Calculated properties

## Zr2Br7Cl in P1
PBE+D3(BJ) results
mean atomic volume: 31.9 Å^3/atom

## CaSO3 in Pnma
DFT (PBE) results
ΔHf: -2.13 eV per atom
experiment: CaSO3 (phase not stated): formation enthalpy -1156 kJ/mol (298 K)

## ordered Hf0.5Zr0.5C in P4/mmm
DFT (PBE) results
mean atomic volume: 12.7 Å^3/atom

## HfTiNbN3 in Imm2
DFT (PBEsol) results
mean atomic volume: 10.5 Å^3/atom

## InSe in R3m, two-dimensional crystal, 2-layer-thick film
PBE+D3(BJ) results
E_vac − E_VBM: 5.63 eV

## MgO (001) surface, 8.3 Å thin film
MACE-MPA-0 (machine-learned potential) results
surface energy γ: 0.74 J/m²
experiment: surface energy 1.2 J/m² (rock-salt, (001) face)

## Mg2SnO4 (010) surface in Pbam, 14.7 Å thin film
HSE06@PBE results
computed direct band gap: 4.800 eV

## LiI, (001) film, about 15 Å thick, with Ag for the outermost Li
DFT (PBEsol) results
electron affinity (EA): 4.18 eV

## V3CrO4Br4, two-dimensional crystal
PBE+rVV10L+U results
remark: doubtful: the run may have ended in a false, metastable or unconverged electronic or spin state
D(E) averaged from about 0.4 eV below to about 0.4 eV above EF: 0.340 states/eV per atom
spin polarization near the Fermi level: 100 %

## FePd in P63/mmc, (10-10) surface, 9.2 Å film
DFT (PBEsol) results
vacuum work function: 4.90 eV

## NbP (110) surface in I41md, 8.2 Å thin film
DFT (PBEsol) results
surface energy γ: 2.49 J/m²

## ordered SrSe0.5S0.5 in P4/mmm
r2SCAN+D3(BJ) results
mixing energy relative to SrS and SrSe in the Fm-3m structure: 14.10 meV per atom

## RuPt (11-20) surface in P-6m2, 5.5 Å thin film
r2SCAN meta-GGA results
vacuum work function: 4.96 eV

## ordered Hf0.25Zr0.75O2 in P1
MACE-MPA-0 (machine-learned potential) results
polycrystalline shear wave velocity: 3.711 km/s
Debye temperature (elastic): 543.6 K

## Ga3AlN3P in P3m1, neutral aluminum vacancy defect (Vac_Al), 32-atom host supercell, chemical potentials taken from the elemental phases
DFT-LDA results
remark: doubtful: it includes the strain energy of another functional's geometry
formation energy E_f: 1.42 eV

## GeSi3 in C2
GFN1-xTB (tight binding) results
computed gap between the highest occupied and lowest unoccupied levels: 0.123 eV

## heazlewoodite (Ni3S2), (10-11)-oriented surface, 8.1 Å thin film
DFT (PBE) results
D(E) averaged from about 0.2 eV below to about 0.2 eV above EF: 0.590 states/eV per atom

## TiSi3C4 in P3m1, neutral carbon vacancy defect (Vac_C) (site 3 of 4), 32-atom host supercell, chemical potentials taken from the elemental phases
SevenNet-0 (machine-learned potential) results
formation energy E_f: 2.57 eV

## Si5C2Ge3 in Cm, As substituting for Ge (site 2 of 3), 1 in 9
r2SCAN meta-GGA results
D(E) averaged from about 0.4 eV below to about 0.4 eV above EF: 0.111 states/eV per atom

## TiWBSe in P-6m2, substitutional chlorine on the selenium site (Cl_Se) (next to 6 W), 1-in-8 replacement
DFT (PBEsol) results
unit-cell parameter a: 3.285 Å
lattice constant c: 11.77 Å
average nearest-neighbor distance at the 6-coordinate dopant site: 2.795 Å
change in average atomic volume: 0.310 %

## WSnO4 (100) surface in Cmmm, 3.4 Å thin film
DFT (PBEsol) results
⟨dNN⟩: 1.967 Å
distance between the top and bottom atomic planes of the slab: 2.655 Å
shortest interatomic distance: 1.927 Å

## ordered W0.5Mo0.5Al5 in P312, substitutional zinc on the aluminum site (Zn_Al) (site 2 of 5), 1-in-30 replacement
r2SCAN meta-GGA results
D(E) averaged from about 0.4 eV below to about 0.4 eV above EF: 0.188 states/eV per atom

## Mg2SnSiN4 in I-4, neutral Mg vacancy (site 2 of 2), 32-atom cell
mBJ results
net magnetic moment of the simulation cell (spin only): 2 Bohr magnetons
largest on-site spin moment: 0.389 Bohr magnetons

## β-Co (001) surface, 15.6 Å thin film
rev-vdW-DF2 results
magnetization M: 1.62 μB/atom